a-InGaZnO₄ obtained at a quenching rate of 3 K ps⁻¹, Ga atom (bonded to 4 O; 2.73 Å from the defect) at an O vacancy holding one H (charge -1; as H on metal; the missing O was bonded to 3 Ga; nearest metals Ga at 1.7 Å, Ga at 2.0 Å, Ga at 2.2 Å, Ga at 3.0 Å and Zn at 3.3 Å) by HSE06 on r2SCAN geometries (remark: such values missed their lab check; a learned potential made the glass; metals trap two of the electrons, and in HSE06 such forms are almost never as stable as charge +1) => nuclear quadrupole coupling constant C_Q of ⁷¹Ga 24.8 MHz
Ru(0001) (clean), band of the rock of CH3 bonded to N (the highest in wavenumber of 3 such; one mode per cell) at the reacting site before the step SiMe3* → SiMe2* + Me* (earlier: SiMe3(NMe2) dissociates at its bond to NMe2), A_cell = 1.0 nm² by GGA-PBEsol (remark: such values missed their lab check in r2SCAN+rVV10) => harmonic frequency 1157 cm^-1